Calculated properties

crystal, symmetry, functional, result
MnZn13, C2/m, r²SCAN, number of electrons in occupied 3d states per Mn atom 6.2; occupied Mn 3d band center relative to the Fermi level -2.45 eV; number of electrons in occupied 3d states per Zn atom 10; occupied Zn 3d band center relative to the Fermi level -7.89 eV
orthorhombic TaNbFe, "Ima2, no. 46", r²SCAN, Fe–Fe nearest-neighbor distance 2.48 Å; Nb–Fe nearest-neighbor distance 2.63 Å; Ta–Fe nearest-neighbor distance 2.63 Å